Simulation summary

ZrTa3Nb4 (No. 123); PBEsol; density of states within about 0.4 eV of the Fermi level 1.463 states/eV per atom
(11-20)-oriented FeCoNi2 surface (No. 164), 4.9 Å thick film; PBEsol; density of states within about 0.2 eV of the Fermi level 1.291 states/eV per atom; spin polarisation near the Fermi level -70.19 %; largest spin moment on one atom 2.953 μB
ordered Cd0.625Hg0.375S (No. 156), Te_{S} (site 3 of 8), 1 of 24 replaced; PBEsol+D3(BJ) (remark: doubtful: it includes the strain energy of another functional's geometry); substitution energy 0.93 eV
ordered Ta0.5Nb0.5W (No. 123); HSE06; density of states within about 0.4 eV of the Fermi level 0.660 states/eV per atom
CuAsO2 (P-1), sheet, 3 layers; r2SCAN+D3(BJ); electron affinity 2.98 eV
Sr4Bi2Sb (No. 122), Sn_{Sb}, 1 of 4 replaced; PET-OMAD-S (machine-learned potential); substitution energy 1.32 eV
Sr2Ni3Pd3Sn (No. 1); PBEsol; bulk modulus 98 GPa
(010)-oriented Sc3InGaN5 surface (No. 44), 6.8 Å thick film; HISS; computed smallest direct gap 2.559 eV
(010)-oriented Sc6Au5Ga surface (No. 65), 14.3 Å thick film; r2SCAN+SOC (remark: doubtful); density of states within about 0.2 eV of the Fermi level 0.570 states/eV per atom
In3PAsSb (No. 6); OFR2; computed gap between filled and empty levels 0.000 eV
RhCo2Pt, thin film exposing the (100) face, t ≈ 7 Å, outermost Co atoms replaced with Al; HISS; net moment 0.77 μB/atom
AgPd23Cu8B4 (P4mm); r²SCAN; density of states within about 0.4 eV of the Fermi level 0.475 states/eV per atom